Computed values

intermetallic V2CuAl in P2_1/m, (10-1) surface, terminated by a half-occupied layer of Al over V
functional: DFT-r2SCAN
work function: 3.8 eV

MgAgAs-type ErAuSn, (311) surface, terminated by a half-occupied layer of Au over Er
functional: DFT-r2SCAN
work function: 3.1 eV

intermetallic SrCu2Sn2 in C2/m, (100) surface, terminated by Sr over Sn
functional: DFT-r2SCAN
work function: 2.1 eV

Sc4AsSe4 in I4/m, (001) surface, terminated by Sc4AsSe4 over Sc4AsSe4
functional: DFT-r2SCAN
work function: 3.8 eV

L12 Ni3Cu, (111) surface, terminated by Ni3Cu over Ni3Cu
functional: DFT-r2SCAN
work function: 5.0 eV

Zr2CO in R3m, (10-11) surface, terminated by Zr over C
functional: DFT-r2SCAN
work function: 3.7 eV

YCuSb2 (yttrium copper antimonide) in P4/nmm, (101) surface, terminated by Sb over CuSb
functional: DFT-r2SCAN
work function: 4.5 eV

intermetallic Sr5Al9 in R-3m, (10-11) surface, terminated by a half-occupied layer of Sr over Sr and Al
functional: DFT-r2SCAN
work function: 2.6 eV

intermetallic PrMn4Al8 in I4/mmm, (110) surface, terminated by PrMn2 over 2 Al
functional: DFT-r2SCAN
work function: 3.5 eV

YPd2Sb (yttrium palladium antimonide) in Fm-3m, (100) surface, terminated by 2 Pd over YSb
functional: DFT-r2SCAN
work function: 4.2 eV

Mg5AgIn4 in P4/mmm, (100) surface, ending in In (out of AgIn4) over 2 Mg (out of 5 Mg), AgIn3 (out of AgIn4) and 5 Mg
functional: DFT-r2SCAN
work function: 3.9 eV

intermetallic CaPt4Au in F-43m, (110) surface, terminated by 2 Pt over CaPt2Au
functional: DFT-r2SCAN
work function: 5.2 eV

ZrFe6P4 (zirconium iron phosphide) in P-6m2, (0001) surface, terminated by ZrFe3P over Fe3P3
functional: DFT-r2SCAN
work function: 4.2 eV

AgIn3Sb2Te2 in P-4m2, (100) surface, terminated by In2SbTe over AgInSbTe
functional: r2SCAN+rVV10
work function: 3.9 eV

beta-Mn-type Mo3Co2N, (110) surface, terminated by N (out of Co2N) over 2 Mo
functional: DFT-r2SCAN
work function: 3.8 eV

intermetallic La3NiPd in C2/m, (100) surface, terminated by La over Pd
functional: DFT-r2SCAN
work function: 2.7 eV

NbNi3 in Pmmn, (010) surface, ending in 2 Ni over NbNi
functional: DFT-r2SCAN
work function: 4.7 eV

CaFe2Si2 (calcium iron silicide) in I4/mmm, (103) surface, terminated by Fe over Si
functional: DFT-r2SCAN
work function: 3.8 eV

GdNi3 in R-3m, (10-11) surface, ending in half a plane of Gd over Ni
functional: DFT-r2SCAN
work function: 3.1 eV

LiErGe in P-62m, (11-21) surface, ending in half a plane of Li over 2 Ge
functional: DFT-r2SCAN
work function: 3.4 eV

intermetallic Ba3InGaSn2 in Imm2, (011) surface, terminated by Ba over Ba and Sn
functional: DFT-r2SCAN
work function: 2.4 eV

ordered In0.7Ga0.3 in P-1, (01-1) surface, terminated by In over In and Ga
functional: DFT-r2SCAN
work function: 4.0 eV

C15 terbium dialuminide, (100) surface, terminated by a half-occupied layer of Tb over 2 Al
functional: DFT-r2SCAN
work function: 3.3 eV

IrSbS in Pca2_1, (001) surface, terminated by S over Ir
functional: DFT-r2SCAN
work function: 4.8 eV